Compound	Space group	System	Theory	Remark	Result
SrGa2Si2O8	C2/c	F on O's site, site 8f at 0.14 0.46 0.39	HSE	-	transition level ε(+1/-1) measured from the VBM 4.59 eV; transition level ε(+1/-1) measured down from the CBM 1.27 eV
orthorhombic AlYSr₂Te₅	Cmc2₁	Y on the Sr site, under growth conditions most conducive to the defect, on the 4a site at (0, 0.12, 0.36)	r2SCAN+rVV10 with HSE06 band edges	further charges may be stable	formation energy with the Fermi level at midgap 0.12 eV
BaPtP	P213	(100) surface, ending in P over BaPt	r²SCAN	-	outward relaxation of surface P atoms relative to the slab center -0.05 Å
tetragonal ordered Mg₀.₂Hg₀.₈Te (1110)	I4̄m2	top layer MgHg₄Te₅, then MgHg₄Te₅, from the bulk band edges	r2SCAN+rVV10	-	conduction band minimum below the vacuum level 5.09 eV
monoclinic TiInCoS₃ (101̄)	P2₁/m	top layer In, then S	r²SCAN	-	outward relaxation of surface In atoms relative to the slab center -0.15 Å
hexagonal K₂SiF₆ (112̄0)	P6₃mc	top layer 2 F, then K₂SiF₂	r²SCAN	-	ESS − EV (filled surface states) 0.48 eV; onset of empty surface states below the bulk CB edge 0.51 eV; half the trace of the surface stress tensor (tensile positive) 0.0 N/m
Y4Al2O9	P21/c	Zr on Y's site, site 4e at 0.28 0.09 0.81, in the growth that favours it most	r2SCAN with HSE06 band edges	-	formation energy (charge +1, Fermi level at VBM) -4.03 eV; formation energy (charge -1, Fermi level at VBM) 6.77 eV
rhombohedral AlZnAsS	R3m	N at the S position, at the defect's most favorable μ limit	r2SCAN with HSE06 band edges	-	formation energy with the Fermi level at midgap 2.09 eV
NaAlTe2	I4/mcm	(110) surface, ending in half a plane of Na over Te	r2SCAN+rVV10	-	outward relaxation of surface Na atoms relative to the slab center -0.62 Å
tetragonal InMg₂CuS₄	I4̄2m	Sn at the In position	r2SCAN with HSE06 band edges	-	ZPL for capture of a valence-band hole (initial charge state 0) 1.65 eV; Franck-Condon shift dFC for capture of a hole by a center of charge 0 0.54 eV; average phonon energy for hole capture in charge state 0 29 meV; lower bound on the Huang–Rhys factor S for hole capture in charge state 0 18.4; classical energy barrier for hole capture by multiphonon emission at charge 0 0.58 eV; PL band maximum ħω_max for radiative capture of a VBM hole in charge state 0 1.12 eV
rhombohedral InBiTe₂	R3m	H at an interstitial site, at the defect's most favorable μ limit	r2SCAN+rVV10 with HSE06 band edges	The perfect crystal gains by a distortion that a defect or a carrier set off in another calculation, so it is probably unstable at 0 K, and these numbers are for the undistorted form	formation energy (charge +1, Fermi level at VBM) 1.62 eV; formation energy (charge 0, Fermi level at VBM) 0.96 eV; formation energy (charge -1, Fermi level at VBM) 0.96 eV
monoclinic HfO₂	P2₁/c	Ca at the Hf position neighboring In at the Hf position	HSE	-	binding energy ((Ca_Hf–In_Hf)⁻³ from Ca_Hf⁻² + In_Hf⁻¹, positive means attraction) -0.33 eV
Ba2MgBi2	Cmc21	Te on Bi's site, site 4a at 0 0.44 0.79	r2SCAN+rVV10 with HSE06 band edges	further charges may be stable	transition level ε(+1/0) measured from the VBM 0.94 eV; transition level ε(+1/0) measured down from the CBM 0.01 eV
tetragonal Cu₄KS₃ (001)	P4/mmm	top layer a half layer of K, then S	r²SCAN	-	half the trace of the surface stress tensor (tensile positive) -0.1 N/m
orthorhombic IrPTe	Pbca	P-site vacancy	r2SCAN with HSE06 band edges	further charges may be stable	transition level ε(+1/0) measured from the VBM 0.96 eV; transition level ε(+1/0) measured down from the CBM 0.57 eV
rhombohedral ordered LiTa₀.₁₂₅Nb₀.₈₇₅O₃	R3	N at the O position, site multiplicity 9, Wyckoff letter b, coordinates 0.15, 0.67, 0.72	HSE	-	transition level ε(+3/+2) measured from the VBM 2.13 eV; transition level ε(+3/+2) measured down from the CBM 3.00 eV